zinc-blende aluminium phosphide, Al-site As (As_Al)
functional: DD-RSH-CAM
FWHM at 300 K of the luminescence from electron capture by a centre of charge +2: 0.31 eV

ZnSe (zinc(II) selenide), Ta interstitial defect (Ta_i)
functional: DD-RSH-CAM
remark: a lower state may be missing; this method missed its lab check on levels
photoluminescence linewidth at 300 K for recombination of a valence-band hole with the defect in charge state +1: 0.34 eV

monoclinic zirconium dioxide (space group P2_1/c), Zr-site Co (Co_Zr)
functional: HSE
remark: this method missed its lab check on levels
FWHM at 300 K of the luminescence from electron capture by a centre of charge -1: 0.67 eV

HfO2 (space group P42/nmc), Nb on Hf's site
functional: DD-RSH-CAM
remark: this method missed its lab check on levels
photoluminescence linewidth at 300 K for recombination of a valence-band hole with the defect in charge state 0: 0.74 eV